{"formula": "EuNpP2", "sg": "No. 166", "xc": "r²SCAN", "site moments (Eu) [μB]": 6.58, "site moments (Np) [μB]": 3.31, "site moments (P) [μB]": -0.18}
{"formula": "RbPt2O3", "sg": "No. 166", "xc": "r²SCAN", "energy above hull [meV/atom]": 30, "cohesive energy [eV/atom]": 4.28, "density [g/cm³]": 8.30, "formation energy with spin-orbit coupling [eV/atom]": -0.848}
{"formula": "Hg3SiO2F6", "sg": "No. 164", "xc": "r2SCAN+rVV10", "electron density of states mass [m_e]": 0.66, "effective density of conduction states at 300 K [per cm³]": 1.4e+19, "distance to the next conduction band [eV]": 3.71, "hole mass [m_e]": 4.3, "hole density of states mass [m_e]": 5.6, "effective density of valence states at 300 K [per cm³]": 3.4e+20}
{"formula": "K2Cm2Ti3O10", "sg": "I4/mmm", "xc": "r²SCAN", "formation energy [eV per atom]": -3.2}
{"formula": "GeIrS", "sg": "No. 14", "xc": "r²SCAN", "mean Bader charge (Ge) [e]": 0.76, "mean Bader charge (Ir) [e]": -0.18, "mean Bader charge (S) [e]": -0.57}
{"formula": "Nb4Ni5Sn5", "sg": "No. 82", "xc": "r²SCAN", "mean Bader basin volume (Nb) [Å³]": 15.6, "mean Bader basin volume (Ni) [Å³]": 16.4, "mean Bader basin volume (Sn) [Å³]": 23.2}
{"formula": "EuAu", "sg": "No. 62", "xc": "r²SCAN", "resistivity times mean free path along worst axis [×10⁻¹⁶ Ω m²]": 24.8, "spin polarisation of current [%]": -17}
{"formula": "La6Bi5Te", "sg": "C2/m", "xc": "r2SCAN+rVV10", "mean Bader basin volume (La) [Å³]": 25.1, "mean Bader basin volume (Bi) [Å³]": 47.1, "mean Bader basin volume (Te) [Å³]": 44.8}
{"formula": "ThSnI6", "sg": "No. 163", "xc": "r2SCAN+rVV10", "nearest neighbours (Th–I) [Å]": 3.07, "nearest neighbours (Sn–I) [Å]": 3.16}
{"formula": "Sc4PdZn2Ga", "sg": "No. 166", "xc": "r²SCAN", "bulk modulus [GPa]": 92}
{"formula": "Sc2MgPd4In", "sg": "No. 123", "xc": "r²SCAN", "interband ε2 (3 eV)": 8.3, "interband ε2 (5 eV)": 10}
{"formula": "CaRu2GaP", "sg": "No. 107", "xc": "r²SCAN", "reflectance (450 nm) [%]": 43, "reflectance (550 nm) [%]": 47, "reflectance (633 nm) [%]": 44, "reflectance (650 nm) [%]": 44}
{"formula": "Pt2Ge", "sg": "No. 129", "xc": "r²SCAN", "absorption of a small sphere in water (400 to 700 nm) [μm²/μm³]": 15, "absorption of a small sphere in water (700 to 1350 nm) [μm²/μm³]": 3.7}
{"formula": "SrLa5F17", "sg": "No. 8", "xc": "r²SCAN", "volume [Å³ per atom]": 14}
{"formula": "SrCoNiSi2", "sg": "No. 119", "xc": "r²SCAN", "field gradient Vzz (Sr) [×10²¹ V/m²]": -3.30, "field gradient's asymmetry (Sr)": 0.00, "quadrupole coupling size (Sr) [MHz]": 24.3, "highest NQR line (Sr) [MHz]": 4.06, "field gradient Vzz (Co) [×10²¹ V/m²]": -3.31, "field gradient's asymmetry (Co)": 0.00}
{"formula": "Cd2ZnSe2S", "sg": "No. 36", "xc": "r2SCAN+rVV10", "electron mass (along c) [m_e]": 0.13, "electron mass (along a) [m_e]": 0.13, "electron mass (along b) [m_e]": 0.14}
{"formula": "NiCoMnS3", "sg": "No. 11", "xc": "r2SCAN+rVV10", "mean Bader basin volume (Ni) [Å³]": 11.0, "mean Bader basin volume (Co) [Å³]": 11.0, "mean Bader basin volume (Mn) [Å³]": 10.1, "mean Bader basin volume (S) [Å³]": 22.9}
{"formula": "tremolite Ca2Mg5Si8O22(OH)2", "xc": "r²SCAN", "mean Bader basin volume (Ca) [Å³]": 11.7, "mean Bader basin volume (Mg) [Å³]": 4.5, "mean Bader basin volume (H) [Å³]": 3.1, "mean Bader basin volume (Si) [Å³]": 2.8, "mean Bader basin volume (O) [Å³]": 15.5}
{"formula": "La2NS", "sg": "No. 166", "xc": "r²SCAN", "field gradient Vzz (La) [×10²¹ V/m²]": 0.11, "field gradient's asymmetry (La)": 0.00, "quadrupole coupling size (La) [MHz]": 0.539, "highest NQR line (La) [MHz]": 0.115, "field gradient Vzz (N) [×10²¹ V/m²]": 0.29, "field gradient's asymmetry (N)": 0.00}
{"formula": "YSc2Ga", "sg": "No. 123", "xc": "r²SCAN", "magnetisation [T]": 0.054, "spin polarisation at Fermi level [%]": 16}
{"formula": "Zr3MoAl8", "sg": "No. 160", "xc": "r²SCAN", "unscreened plasma energy of free electrons [eV]": 3.04, "lowest plasmon [eV]": 16.93, "sunlight absorbed by an opaque piece [%]": 44, "daylight through a 10 nm film [%]": 19, "width of hyperbolic range [eV]": 0.00, "mean interband ε2 from 800 to 2500 nm": 38}
{"formula": "Cu2CdGeTe3Se", "sg": "Cm", "xc": "HSE", "theoretical band gap [eV]": 0.7}
{"formula": "La6Cu2Al", "sg": "Immm", "xc": "r²SCAN", "mean Bader basin volume (La) [Å³]": 30.5, "mean Bader basin volume (Cu) [Å³]": 25.4, "mean Bader basin volume (Al) [Å³]": 38.2}
{"formula": "Ba2AgAu3Zn4", "sg": "No. 115", "xc": "r²SCAN", "volume [Å³ per atom]": 23}
{"formula": "DyCuPb", "sg": "P63mc", "xc": "r²SCAN", "resistivity times mean free path along worst axis [×10⁻¹⁶ Ω m²]": 131}
{"formula": "Ca2MgTcO6", "sg": "No. 14", "xc": "r²SCAN", "quadrupole coupling size (Mg) [MHz]": 4.01, "highest NQR line (Mg) [MHz]": 1.18, "field gradient Vzz (Tc) [×10²¹ V/m²]": 8.99, "field gradient's asymmetry (Tc)": 0.30, "quadrupole coupling size (Tc) [MHz]": 28.0, "highest NQR line (Tc) [MHz]": 4.64}
{"formula": "Ba2Pt5Ag5", "sg": "Pmmm", "xc": "r²SCAN", "mean Bader basin volume (Ba) [Å³]": 24.0, "mean Bader basin volume (Pt) [Å³]": 22.0, "mean Bader basin volume (Ag) [Å³]": 17.7}
{"formula": "Cs2KSb2Cl9", "sg": "No. 164", "xc": "r2SCAN+rVV10", "electron effective mass [electron masses]": 0.77}
{"formula": "YScCuZn", "sg": "No. 216", "xc": "r²SCAN", "electrons per atom (filled shells, Zn 3d)": 9.9, "band centre from the Fermi level (filled shells, Zn 3d) [eV]": -7.29}
{"formula": "CoRuIr", "sg": "Imm2", "xc": "r²SCAN", "magnetisation [T]": 0.42, "spin polarisation at Fermi level [%]": -22}
{"formula": "Nb2VIr9", "sg": "No. 123", "xc": "r²SCAN", "permittivity at 633 nm (ε1)": 9.3, "permittivity at 633 nm (ε2)": 48}
{"formula": "Zn3MnS4", "sg": "No. 156", "xc": "r²SCAN", "log moment slope with log volume": 0.18, "hydrostatic bulk modulus [GPa]": 73.0}